DFT results

According to PBEsol, In2GaAlO6 [Cm, #8] (-3% (001) biaxial strain) has a first-shell In bond distance (max.) of 2.413 Å and a strain component in the direction normal to (001) of 1.717 %. According to PBE, InAuS3 [C2/c, #15] (+2.4% (100) biaxial strain) has a first-shell In bond distance (max.) of 2.945 Å and a strain component in the direction normal to (100) of -2.051 %. At the PBEsol level, In4N3As [Pmm2] (at 20 GPa) shows a first-shell In bond distance (max.) of 2.108 Å and a relative volume change of -13.02 %. According to PBEsol, InNbO4 [Cmmm, #65] (+1.2% (010) biaxial strain) has a first-shell In bond distance (max.) of 2.212 Å and a strain component in the direction normal to (010) of -0.675 %. At the rVV10 level, In2ClI [Amm2] (+2.4% biaxial strain in the (001) plane) shows a first-shell In bond distance (max.) of 3.762 Å and a strain component in the direction normal to (001) of -1.480 %. At the LDA level, In2AlPAs2 [Cm] (at 4.5 GPa) shows a first-shell In bond distance (max.) of 2.565 Å and a relative volume change of -5.577 %. According to PBE, YSc2In3N6 [Cm, #8] (+2.4% (001) biaxial strain) has a first-shell In bond distance (max.) of 2.474 Å and a strain component in the direction normal to (001) of -2.128 %. At the PBE level, Cd3In2SiO8 [Cm, #8] (-1% (100) biaxial strain) shows a first-shell In bond distance (max.) of 2.421 Å and a strain component in the direction normal to (100) of 0.885 %. According to PBEsol, Ni3Cu3InBi [Pm] (-0.5% biaxial strain in the (001) plane) has a first-shell In bond distance (max.) of 2.814 Å and a strain component in the direction normal to (001) of 0.555 %. According to PBEsol, InGa2N3 [Cm, #8] (-1% (001) biaxial strain) has a first-shell In bond distance (max.) of 2.139 Å and a strain component in the direction normal to (001) of 0.858 %. According to PBEsol, In4AlAs5 [Cm] (+3% uniaxial strain along [010]) has a first-shell In bond distance (max.) of 2.651 Å and an average Poisson strain of -0.854 %. At the PBE+D3(BJ) level, In2B4N3P3 [Amm2] (at 8 GPa) shows a first-shell In bond distance (max.) of 2.221 Å and a relative volume change of -15.27 %. According to PBE, Ag2In [Pmm2, #25] (-1.2% (100) biaxial strain) has a first-shell In bond distance (max.) of 3.492 Å and a strain component in the direction normal to (100) of 1.350 %. At the PBEsol level, thortveitite-type In2Si2O7 (+2% (001) biaxial strain) shows a first-shell In bond distance (max.) of 2.284 Å and a strain component in the direction normal to (001) of -2.205 %. At the PBEsol level, Ba5In4S7Te4 [Imm2] shows a first-shell In bond distance (max.) of 2.790 Å. According to r2SCAN, Cu2InGaO4 [C2/m, #12] (P = 7.5 GPa) has a first-shell In bond distance (max.) of 2.144 Å and a relative volume change of -4.537 %.